Cs<sub>2</sub>PbCl<sub>6</sub> (Fm-3m) was studied in r²SCAN+rVV10, where its mean phonon frequency (Cs) equals 55 cm-1, its mean phonon frequency (Pb) equals 104 cm-1 and its mean phonon frequency (Cl) equals 152 cm-1.
Within r²SCAN, Ca8N4S (F-43m) is found to have a mean phonon frequency (Ca) of 200 cm-1, a mean phonon frequency (N) of 346 cm-1 and a mean phonon frequency (S) of 211 cm-1.
Within r²SCAN+U, NiIn<sub>2</sub>GeO<sub>6</sub> (R3) is found to have a mean phonon frequency (Ni) of 217 cm-1, a mean phonon frequency (In) of 175 cm-1, a mean phonon frequency (Ge) of 273 cm-1 and a mean phonon frequency (O) of 462 cm-1.
CaHf<sub>4</sub>(PO<sub>4</sub>)<sub>6</sub> (R-3) was studied in r²SCAN, where its mean phonon frequency (Ca) equals 165 cm-1, its mean phonon frequency (Hf) equals 165 cm-1, its mean phonon frequency (P) equals 662 cm-1 and its mean phonon frequency (O) equals 509 cm-1.
Ba<sub>2</sub>HfTe<sub>2</sub>S<sub>2</sub> (I4/mmm) was studied in r²SCAN+rVV10, where its mean phonon frequency (Ba) equals 79 cm-1, its mean phonon frequency (Hf) equals 111 cm-1, its mean phonon frequency (Te) equals 91 cm-1 and its mean phonon frequency (S) equals 222 cm-1.
Within r²SCAN+rVV10, GaGeTe (R-3m) is found to have a mean phonon frequency (Ga) of 166 cm-1, a mean phonon frequency (Ge) of 187 cm-1 and a mean phonon frequency (Te) of 108 cm-1.
ZnV<sub>2</sub>O<sub>2</sub>F<sub>8</sub> (P-1) was studied in r²SCAN+rVV10, where its mean phonon frequency (Zn) equals 182 cm-1, its mean phonon frequency (V) equals 393 cm-1, its mean phonon frequency (O) equals 447 cm-1 and its mean phonon frequency (F) equals 320 cm-1.
AgInTeSe (R3m) was studied in r²SCAN+rVV10, where its mean phonon frequency (Ag) equals 88 cm-1, its mean phonon frequency (In) equals 102 cm-1, its mean phonon frequency (Te) equals 113 cm-1 and its mean phonon frequency (Se) equals 123 cm-1.
TiRhCa<sub>2</sub>O<sub>6</sub> (P2<sub>1</sub>/c) was studied in r²SCAN, where its mean phonon frequency (Ca) equals 202 cm-1, its mean phonon frequency (Rh) equals 266 cm-1, its mean phonon frequency (Ti) equals 261 cm-1 and its mean phonon frequency (O) equals 402 cm-1.
rhombohedral InSe was studied in r²SCAN+rVV10, where its mean phonon frequency (In) equals 119 cm-1 and its mean phonon frequency (Se) equals 142 cm-1.
TaO<sub>2</sub>I (Cmcm) was studied in r²SCAN+rVV10, where its mean phonon frequency (Ta) equals 174 cm-1, its mean phonon frequency (O) equals 453 cm-1 and its mean phonon frequency (I) equals 97 cm-1.
BeZnSi<sub>2</sub>As<sub>4</sub> (I-4) was studied in r²SCAN, where its mean phonon frequency (Be) equals 459 cm-1, its mean phonon frequency (Zn) equals 163 cm-1, its mean phonon frequency (Si) equals 346 cm-1 and its mean phonon frequency (As) equals 185 cm-1.